DFT results

We ran transition-state theory on rev-vdW-DF2//r²SCAN+rVV10 (no better than guessing on published processes) on the initial uptake of MoOF4 after the inhibitor (dimethylamino)trimethylsilane (100 Pa; a layer with a one-molecule gap in each cell wherever it stays) on bare TiN(100) versus amorphous SiO2 with 4.1 OH per nm² (precursor at 10 Pa) (remark: this method missed its lab check on sticking probabilities; first steps on ideal surfaces, not a film's selectivity; one patch of a glass that a learned potential made; the slab has a lower form; this approach missed its lab check on selectivity) and found that its log10 of the uptake rate on TiN(100) over that on SiO2 (250 °C) is 7.2.